{"formula": "CuPt-ordered Ga0.5Al0.5As", "case": "at 1 GPa", "xc": "DFT-PBEsol", "atomic volume [Å3/atom]": 22.5}
{"formula": "Ge4WZrO8", "sg": "#10", "xc": "RPBE", "computed energy gap [eV]": 0.00}
{"formula": "In2Sc2YN5", "sg": "#160", "case": "+3% biaxial strain in the (0001) plane", "xc": "DFT-PBEsol", "computed energy gap [eV]": 1.29}
{"formula": "Al2Nb8C3N3", "sg": "#164", "case": "+0.75% uniaxial strain along [0001]", "xc": "DFT-PBE", "a-axis lattice constant [Å]": 3.113, "c [Å]": 24.55, "D_calc [g/cc]": 7.053, "average nearest-neighbour interatomic distance [Å]": 2.271, "minimum first-shell coordination distance d_min of Nb [Å]": 2.145, "first-shell Nb bond distance (max.) [Å]": 2.270}